First-principles data

TiMo in Cmmm, (010) surface, 13.9 Å film | WC (remark: doubtful: it includes the strain energy of another functional's geometry) | E_surf 2.40 J/m2
CoV2Se4(010) slab in No. 12, 5.0 Å thick film | r²SCAN (remark: doubtful: it includes the strain energy of another functional's geometry) | E_surf 0.38 J/m2
GaAlN2(010) slab in No. 26, 16.5 Å thick film | r²SCAN (remark: doubtful: it includes the strain energy of another functional's geometry) | E_surf 1.88 J/m2
MgGaN(100) slab in No. 129, 4.8 Å thick film | GGA-PBEsol | E_surf 1.58 J/m2
Al3Ag in Pm-3m, (111) surface, 9.3 Å film | GGA-PBE (remark: doubtful: it includes the strain energy of another functional's geometry) | E_surf 0.54 J/m2
face-centered cubic Ag(001) slab, 4.1 Å thick film | GGA-PBE | E_surf 0.84 J/m2 [expt.: Ag (Fm-3m): mean surface energy 1.12 J/m² (at the melting point)]
Ag2S(010) slab in No. 63, 14.8 Å thick film | r²SCAN | E_surf 0.27 J/m2
TaVH(010) slab in No. 8, 8.0 Å thick film | GGA-PBEsol | E_surf 2.88 J/m2
YScN2(110) slab in No. 123, 16.5 Å thick film | BLYP (remark: doubtful: it includes the strain energy of another functional's geometry) | E_surf 0.69 J/m2
CsCl-type LiAg in Pm-3m, (110) surface, 6.7 Å film | revPBE (remark: doubtful: it includes the strain energy of another functional's geometry) | E_surf 0.52 J/m2
IrSi in P213, (001) surface, 7.1 Å film | GGA-PBE (remark: doubtful: it includes the strain energy of another functional's geometry) | E_surf 1.27 J/m2
IrPd2NiSi2(11-20) slab in No. 156, 4.0 Å thick film | PET-OMat-S (machine-learned potential) | E_surf 1.53 J/m2
NaMnP(100) slab in No. 129, 5.6 Å thick film | PET-OMat-S (machine-learned potential) | E_surf 0.93 J/m2
InGaN2(010) slab in No. 26, 11.8 Å thick film | GGA-PBE | E_surf 1.37 J/m2
B3 AlSb(110) slab, 8.8 Å thick film | LDA | E_surf 0.72 J/m2
NiAs-type NiBi(10-10) slab, 14.2 Å thick film | r²SCAN (remark: doubtful: it includes the strain energy of another functional's geometry) | E_surf 0.73 J/m2